Simulation summary

At the r2SCAN on HSE06 geometries level, Ge on Zr's site next to Ti on Zr's site in monoclinic ZrO2 (space group P21/c) (charge +1, spin 1/2, about C1 symmetry, nucleus: Zr with 7 O at 2.02 to 2.32 Å, 2.23 Å from the atom with the most spin) (remark: a lower, rearranged state exists) shows a quadrupolar coupling constant of ⁹¹Zr of -29.3 MHz and a Voronoi spin population of the atom of -0.007 electrons.